First-principles data

Task: estimate the PET-OMat-S (machine-learned potential) result for SnSi₇C₄Ge₄ in #156 (under biaxial strain of +1.6% in the (0001) plane, other dimensions fixed).
Answer: energy relative to the unstrained cell 5.283 meV/atom and mean in-plane stress, positive in tension 3.167 GPa

Task: estimate the rigid-ion Morse (force field) result for Ba₂TiSnO₆ in #123 (under uniaxial strain of -2.4% in the [001] direction).
Answer: volume 13.3 Å³ per atom

Q: What does PBE+U give for Sr₂CaV₂O₇ in #139?
A: The volume is 12.8 Å³ per atom.

Task: estimate the rev-vdW-DF2 result for Ge2As2Te5 in P-3m1 (-2% biaxial strain in the (0001) plane).
Answer: lattice constant a 4.066 Å, lattice constant c 17.06 Å, density 6.343 g/cm³, mean distance to the nearest neighbour 2.892 Å, shortest distance from Ge to its first shell of neighbours 2.933 Å and longest distance from Ge to its first shell of neighbours 2.961 Å
Experimentally, unstrained Ge2As2Te5 (trigonal, P-3m1) has a = 4.084, c = 17.01 Å and a density of 6.3 g/cm³ (X-ray density).

Q: What does r2SCAN give for Cs₂AgYF₆ in #225 (keeping the Cs₂NaYF₆ lattice) (remark: doubtful)?
A: The hole mass (harmonic mean over directions) is 2.458 m_e.

Q: What does LDA give for LuAu₂ in #139 (remark: doubtful)?
A: The mean Fermi velocity is 7.283 10⁵ m/s.

Task: estimate the PBEsol result for CaZn2Cu3 in Cmmm (+3% uniaxial strain along [100]) (remark: doubtful: the k-mesh, or the interpolation on it, may be too coarse).
Answer: density of states within about 0.2 eV of the Fermi level 0.438 states/eV per atom

Q: What does PBE give for cubic Ti₂C ((001) biaxial strain, ε = +1.5%)?
A: The density of states within about 0.4 eV of the Fermi level is 0.560 states/eV per atom, the energy relative to the unstrained cell is 3.449 meV/atom and the mean in-plane stress, positive in tension is 2.783 GPa.

Task: estimate the r2SCAN result for HgSiO₃ in #155.
Answer: density 8.598 g/cm³, mean distance to the nearest neighbour 1.901 Å, lattice constant a 5.354 Å, lattice constant c 12.91 Å and mean distance from the Si site to its 6 nearest neighbours 1.837 Å

Q: What does PBE give for InGaPAs in R3m?
A: The formation energy is -0.29 eV per atom.

Task: estimate the PW91 result for ZrNi₄Zn in #216 (under uniaxial strain of -0.8% in the [001] direction).
Answer: density of states within about 0.2 eV of the Fermi level 0.608 states/eV per atom

Q: What does r2SCAN give for a 2D sheet of ZnSiCl₆?
A: The theoretical smallest direct gap is 4.399 eV.

Q: What does PET-OMat-S (machine-learned potential) give for Fe2Co7Pt in P3m1?
A: The formation energy is 0.05 eV per atom.

Q: What does PET-OMat-S (machine-learned potential) give for NbCd₃ in #221?
A: The shear modulus (Hill average) is 56.16 GPa, the Young's modulus (Hill average) is 143.3 GPa, the elastic constant C11 is 151.6 GPa, the elastic constant C12 is 84.20 GPa, the elastic constant C44 is 79.09 GPa and the Poisson's ratio (Hill average) is 0.276.

Task: estimate the r2SCAN result for Ga₄AlAs₄Sb in #44 (under uniaxial strain of -3.6% in the [001] direction).
Answer: theoretical smallest direct gap 0.557 eV

Q: What does PBEsol give for PbCdSTe in Pmm2 (remark: without LO-TO splitting)?
A: The highest zone-center phonon frequency is 123 cm⁻¹.